Calculated properties

With DFT (r2SCAN), we obtain for Al₂W₃N₆ (001) (#8) (remark: may be polar) a surface energy of 2.0 J/m2.
With DFT (PBEsol), we obtain for Hf₆Zr₇AsN₁₂ (#187) a formation energy of -1.9 eV/atom.
With DFT (r2SCAN), we obtain for Ta₂NbAu₄ (#139) a bulk modulus of 185 GPa.
Calculations on MoTc₂Be (#225) with DFT (r2SCAN) yield a shear modulus of 81 GPa and a Young's modulus of 221 GPa.
With r2SCAN+rVV10, we obtain for Zn26SnTe27 (F-43m) a formation energy of -0.5 eV/atom.
With DFT (r2SCAN), we obtain for Ba₄Sr₄Ca₄H₅F₁₉ (0001) (#156) a surface energy of 0.4 J/m2.
Calculations on dilute-limit Cu incorporation in HfTi₄C₄N (#166) with DFT (r2SCAN) yield a heat of solution of Cu of 1.93 eV, a heat of solution of Cu at saturation of 1.93 eV, a change of volume by one atom of Cu of 10.3 Å³ and an excess of the heat at saturation over that from the element of 0.00 eV.
Calculations on the (001) surface of BiScSe (P4/nmm) with DFT (r2SCAN) (remark: on the ScSe side of (001), next to Sc) yield a barrier to splitting adsorbed H2 in r2SCAN of 1.20 eV, a barrier to splitting gaseous H2 in r2SCAN of 1.05 eV, an energy of H2's fragments side by side in r2SCAN of 0.68 eV and a transition-state energy for splitting H2 in r2SCAN of 1.05 eV.
Calculations on the (110) surface of MgBe2S3 (Cmc21) with r2SCAN+rVV10 yield a surface energy of 0.7 J/m2.
Calculations on Ru₃Pt (#164) with DFT (r2SCAN) yield a density of 14.81 g/cm³, an energy above competing phases of 34 meV/atom, a cohesive energy of 6.13 eV/atom and a states at Fermi level of 1.05 per eV per atom.
Calculations on Sr₇NdAl₄Ta₄O₂₄ (111) (#215) with DFT (r2SCAN) yield a surface energy of 1.5 J/m2.
With r2SCAN+U+rVV10, we obtain for Cu₉O₈(O₂) (#2) a bulk modulus of 112 GPa.
With DFT (r2SCAN), we obtain for BaThRe₄Si₄C₂ (001) (#123) a work function of 1.5 eV.
With r2SCAN+rVV10, we obtain for La₂In₃Bi₃ (#47) a shear modulus of 24 GPa and a Young's modulus of 64 GPa.
Calculations on ZrBr₃ (101̄0) (#193) with DFT (r2SCAN) (remark: on (10−10), nearest to Br and Zr) yield a barrier to splitting adsorbed H2O in r2SCAN of 0.86 eV, a barrier to splitting gaseous H2O in r2SCAN of 0.74 eV, an energy of H2O's fragments side by side in r2SCAN of -0.06 eV and a transition-state energy for splitting H2O in r2SCAN of 0.74 eV.
Calculations on B2 HfRh (221) with DFT (r2SCAN) yield a work function of 3.7 eV.